Simulation summary

At the harmonic transition-state theory on RPBE//rev-vdW-DF2 level, the elementary step Si2H6* + F* ⟶ SiH3SiH2* + HF* on F-precovered Mo(110) at 7.1 F per nm² (cell cross-section 1.12 nm^2) (remark: the layer rearranges into a higher form than its reference, and a lower one may exist; an adsorbed state may be short-lived; an adsorbate has partly split; the barrier may be far too high, as the path may not begin at the reactant's lowest pose) shows a log10 of the reverse rate coefficient in s⁻¹ per surface site at 300 °C, for unit coverages of the reacting species of 0.5.
At the harmonic transition-state theory on rev-vdW-DF2 level, CuI* → Cu* + I* on θ-CuAl2(001) terminated by Al, C2H5-precovered at 6.2 per nm² (cell cross-section 1.46 nm^2) (remark: this method missed its lab check on clean surfaces' barriers; the surface itself rearranges; the layer rearranges into a lower form than its reference; an adsorbed atom has sunk below the surface; the layer has a lower arrangement that the search missed; the barrier may be too high, as the path starts above the reactants' lowest state; the saddle has no imaginary mode on a rigid slab) shows a log10 of the reverse rate coefficient in s⁻¹ per surface site at 300 °C, for unit coverages of the reacting species of 5.7.
At the harmonic transition-state theory on rev-vdW-DF2 level, the reaction NH3* + O* → NH2* + OH* on Sc/Si-terminated ScSi(010) (axes c < a < b) (remark: this method missed its lab check on barriers) shows a log10 of the reverse rate coefficient in s⁻¹ per surface site at 300 °C, for unit coverages of the reacting species of 5.1.
At the harmonic transition-state theory on r2SCAN+rVV10//rev-vdW-DF2 level, the reaction Ru(PhEt)(chd)* + O* → Ru(cyclo[C(CH2CH2)CHCHCHCHCH])(chd)* + OH* on Ru(10-15) (PhEt: ethylbenzene, chd: 1,3-cyclohexadiene) (remark: the same calculation in rev-vdW-DF2 missed its lab check on barriers; a bond is so stretched that an adsorbate may be little more than its pieces) shows a log10 of the reverse rate coefficient in s⁻¹ per surface site at 300 °C, for unit coverages of the reacting species of 0.7.
According to harmonic transition-state theory on RPBE//rev-vdW-DF2, the reaction N2H4* → NH2NH* + H* on Ir(111) precovered with 7.8 Cl per nm² (1.03 nm² cell) (remark: the barrier may be too high, as the path starts above the reactants' lowest state; the layer rearranges into a higher form than its reference, and a lower one may exist; the search may have missed a lower arrangement of the layer) has a log10 of the reverse rate coefficient in s⁻¹ per surface site at 300 °C, for unit coverages of the reacting species of 5.9.
According to harmonic transition-state theory on RPBE//rev-vdW-DF2, the reaction Al(CH3)3F* + RuF4* → Al(CH3)2F* + Ru(CH3)F4* on the Al/Ru-terminated RuAl(110) surface (remark: the path may not begin at the reactant's pose; further bonds break past the saddle) has a log10 of the reverse rate coefficient in s⁻¹ per surface site at 300 °C, for unit coverages of the reacting species of -0.6.
At the harmonic transition-state theory on rev-vdW-DF2 level, HCN* → CH* + N* on Si-terminated NbSi2(10-12) with 3.9 Si/nm² preadsorbed (cell cross-section 1.53 nm^2) (remark: this method missed its lab check on clean surfaces' barriers; the surface itself rearranges; an adsorbed state may be short-lived; the search may have missed a lower arrangement of the layer) shows a log10 of the reverse rate coefficient in s⁻¹ per surface site at 300 °C, for unit coverages of the reacting species of -5.2.
At the harmonic transition-state theory on r2SCAN+rVV10//rev-vdW-DF2 level, the reaction Rh(CH2CHCH2)* → Rh* + CH2CHCH2* on Al/Rh-terminated RhAl(110) precovered with 3.0 Cl per nm² (1.01 nm² cell) (remark: the same calculation in rev-vdW-DF2 missed its lab check on clean surfaces' barriers; DFT didn't follow the whole path) shows a log10 of the reverse rate coefficient in s⁻¹ per surface site at 300 °C, for unit coverages of the reacting species of 4.6.